Simulation summary

| crystal | symmetry | system | method | remark | result |
|---|---|---|---|---|---|
| CCr₂Mo₄N₅ | No. 156 | -2.4% equibiaxial strain in (0001) | PBEsol | - | density of states within about 0.4 eV of the Fermi energy 0.517 states/eV per atom; energy relative to the unstrained structure 24.04 meV per atom; average in-plane stress (tensile positive) -17.83 GPa |
| Fe₂PdRu | No. 123 | 4 GPa | r²SCAN | doubtful | density of states within about 0.4 eV of the Fermi energy 0.701 states/eV per atom; max. atomic spin moment m_s 3.384 Bohr magnetons |
| C₄Hf₆SiV | No. 187 | using the Ti₆VSiC₄ cell parameters | r²SCAN | doubtful | density of states within about 0.4 eV of the Fermi energy 0.445 states/eV per atom; max. atomic spin moment m_s 0.002 Bohr magnetons |
| CrN₃Ti₂ | No. 12 | - | PBE | - | density of states within about 0.4 eV of the Fermi energy 0.445 states/eV per atom; spin polarisation in the vicinity of the Fermi level -4.30 %; max. atomic spin moment m_s 2.240 Bohr magnetons |
| HfSi₈V₃ | No. 38 | - | PBEsol | - | density of states within about 0.4 eV of the Fermi energy 0.536 states/eV per atom |
| rhombohedral antimony | No. 166 | - | PW91 | doubtful | density of states within about 0.4 eV of the Fermi energy 0.165 states/eV per atom |
| Ru | Fm-3m | - | PBEsol | - | density of states within about 0.4 eV of the Fermi energy 1.071 states/eV per atom |
| Mn₂Nb Laves phase | - | - | PW91 | - | density of states within about 0.4 eV of the Fermi energy 1.508 states/eV per atom; max. atomic spin moment m_s 0.001 Bohr magnetons |
| indium monosulfide | No. 225 | - | PBE | - | density of states within about 0.4 eV of the Fermi energy 0.438 states/eV per atom |
| Fe5B2Si | I4/mcm | +1.5% uniaxial strain along [001] | RPBE | - | density of states within about 0.4 eV of the Fermi energy 0.815 states/eV per atom; spin polarisation in the vicinity of the Fermi level -41.01 %; max. atomic spin moment m_s 2.114 Bohr magnetons |
| ZrSiCSn | P3m1 | on the lattice of GeSiCSn | LDA | - | density of states within about 0.4 eV of the Fermi energy 0.576 states/eV per atom |
| CoZnO2 | P3m1 | P3m1 order with 17% unlike pairs | PBEsol | doubtful | density of states within about 0.4 eV of the Fermi energy 0.549 states/eV per atom; spin polarisation in the vicinity of the Fermi level -70.50 %; relative energy vs. the P3m1 ordering with 33% heteroatomic pairs -12.64 meV per atom |